First-principles data

Nb6Sr14O29 (P1) by DD-r2SCANH with spin-orbit coupling → excess of the least direct gap over the band gap by DD-r2SCANH 0.06 eV
GaCr5 (Cmmm) by r²SCAN → calculated band gap 0.00 eV